Simulation summary

| compound | symmetry | system | theory | remark | result |
|---|---|---|---|---|---|
| Y6FeBi2 | P-62m, No. 189 | in the unit cell of Y6FeSb2 | GGA-PBEsol | - | nearest-neighbor distance averaged over all atoms 3.015 angstrom; mean distance between the bismuth site and the 9 closest atoms 3.212 angstrom |
| Mg4NiRhPd2Sb4 | I222, No. 23 | in the unit cell of Mg4NiRhCo2Sb4 | GGA-PBEsol | - | nearest-neighbor distance averaged over all atoms 2.644 angstrom; mean distance between the palladium site and the 12 closest atoms 2.803 angstrom |
| Au2CdTe2 | P21/m, No. 11 | in the unit cell of In2CdTe2 | r²SCAN | - | nearest-neighbor distance averaged over all atoms 2.751 angstrom; average distance from the Au site to its first coordination shell 3.193 angstrom |
| Mg2ZrAu | I4/mmm, No. 139 | in the unit cell of Mg2ZrCu | r²SCAN | - | nearest-neighbor distance averaged over all atoms 2.887 angstrom; mean distance between the gold site and the 8 closest atoms 2.829 angstrom |
| CoPt3 | Pm-3m, No. 221 | tetrahedral spin order | GGA-PBEsol | - | nearest-neighbor distance averaged over all atoms 2.707 angstrom |
| CrPt2Cd | P4/mmm, No. 123 | in the unit cell of CrPt2Ag | r²SCAN | - | nearest-neighbor distance averaged over all atoms 2.693 angstrom; mean distance between the cadmium site and the 12 closest atoms 2.861 angstrom |
| KGaBr6 | P1 | -3% uniaxial strain along [001], other dimensions held | r²SCAN | - | nearest-neighbor distance averaged over all atoms 2.493 angstrom; d_min(K–first shell) 3.421 angstrom; distance from K to its farthest first-shell neighbor 3.710 angstrom |
| CuGeSiP3 | Cm, No. 8 | (100)-plane biaxial strain: -2.25%, cell clamped out of plane | r²SCAN | - | nearest-neighbor distance averaged over all atoms 2.211 angstrom; d_min(Ge–first shell) 2.242 angstrom; distance from Ge to its farthest first-shell neighbor 2.398 angstrom |
| RuCu3Al6 | P3m1, No. 156 | applied [1-100]–[0001] shear of +3.6% | r²SCAN | - | nearest-neighbor distance averaged over all atoms 2.467 angstrom; d_min(Ru–first shell) 2.424 angstrom; distance from Ru to its farthest first-shell neighbor 2.866 angstrom |
| NiPd2CuSn4 | C2/m | +2.4% uniaxial strain along [001], other dimensions held | r²SCAN | - | nearest-neighbor distance averaged over all atoms 2.619 angstrom; d_min(Pd–first shell) 2.612 angstrom; distance from Pd to its farthest first-shell neighbor 2.779 angstrom |
| Sc5Pt4Mg | P4/mmm, No. 123 | in the unit cell of Sc5Pt4Zn | r²SCAN | - | nearest-neighbor distance averaged over all atoms 2.831 angstrom; mean distance between the magnesium site and the 14 closest atoms 3.138 angstrom |
| Rh2CoGe | I4/mmm, No. 139 | in the unit cell of Rh2CoSn | GGA-PBEsol | - | nearest-neighbor distance averaged over all atoms 2.679 angstrom; mean distance between the germanium site and the 12 closest atoms 2.728 angstrom |
| RbInTe | Cmcm, No. 63 | in the unit cell of KInTe | r²SCAN | - | nearest-neighbor distance averaged over all atoms 3.128 angstrom; mean distance between the rubidium site and the 8 closest atoms 3.669 angstrom |
| Hf3Pt5 | Pbam | on the lattice of Hf3Rh5 | r²SCAN | - | nearest-neighbor distance averaged over all atoms 2.694 angstrom; average distance from the Pt site to its first coordination shell 2.865 angstrom |
| Al4ZrTi2O12 | R-3, No. 148 | +3% [11-20] uniaxial strain, lateral dimensions fixed | r²SCAN | - | nearest-neighbor distance averaged over all atoms 1.888 angstrom; d_min(Zr–first shell) 2.126 angstrom; distance from Zr to its farthest first-shell neighbor 2.144 angstrom |
| BaNi3 | R-3m, No. 166 | (0001)-plane biaxial strain: +3%, cell clamped out of plane | r²SCAN | - | nearest-neighbor distance averaged over all atoms 2.540 angstrom; d_min(Ni–first shell) 2.437 angstrom; distance from Ni to its farthest first-shell neighbor 2.460 angstrom |
| VCd3 | Pm-3m, No. 221 | -1.5% [110] uniaxial strain, lateral dimensions fixed | r²SCAN | not the ground state | nearest-neighbor distance averaged over all atoms 2.988 angstrom; d_min(V–first shell) 2.988 angstrom; distance from V to its farthest first-shell neighbor 3.034 angstrom |
| MgTlO6I | P312, No. 149 | - | r²SCAN | doubtful: two programs disagree under PBEsol | nearest-neighbor distance averaged over all atoms 1.943 angstrom |
| BaPb4S5 | Immm | on the lattice of BaPb4Se5 | HSE06 | - | nearest-neighbor distance averaged over all atoms 3.041 angstrom; mean distance between the sulfur site and the 6 closest atoms 3.134 angstrom |
| MnZrO3 | R3c, No. 161 | (0001)-plane biaxial strain: +1.5%, cell clamped out of plane | r²SCAN | - | nearest-neighbor distance averaged over all atoms 2.081 angstrom; d_min(Mn–first shell) 2.137 angstrom; distance from Mn to its farthest first-shell neighbor 2.356 angstrom |
| BaNiGe3 | I4mm, No. 107 | in the unit cell of BaPtGe3 | r²SCAN | - | nearest-neighbor distance averaged over all atoms 2.685 angstrom; mean distance between the nickel site and the 5 closest atoms 2.504 angstrom |
| RbCrS2O8 | P-3, No. 147 | applied [0001]–[1-100] shear of +1.2% | HSE06 | - | nearest-neighbor distance averaged over all atoms 1.629 angstrom; d_min(S–first shell) 1.439 angstrom; distance from S to its farthest first-shell neighbor 1.472 angstrom |
| Sr3Y2MoO9 | P-3m1, No. 164 | in the unit cell of Ba3Y2MoO9 | HSE06 | - | nearest-neighbor distance averaged over all atoms 2.181 angstrom; mean distance between the strontium site and the 12 closest atoms 3.023 angstrom |
| Sn4STe3 | R3m | on the lattice of Ge4STe3 | GGA-PBEsol | - | nearest-neighbor distance averaged over all atoms 2.828 angstrom; average distance from the Sn site to its first coordination shell 2.863 angstrom |